PtNi3Ge2 (P4mm) by vdW-DF-cx -> formation energy from the elements -0.29 eV/atom
Cu3AlTe4 (I-42m) by DFT-r2SCAN -> formation energy from the elements -0.25 eV/atom
Zr4Ir4FeCoNi2Al4 (I-42m) by GAM (remark: doubtful) -> formation energy from the elements -0.60 eV/atom
In2Ga2S3Se (Cm), freestanding sheet, number of layers: 1 by DFT (LDA) (remark: doubtful: it includes the strain energy of another functional's geometry) -> formation energy from the elements -0.58 eV/atom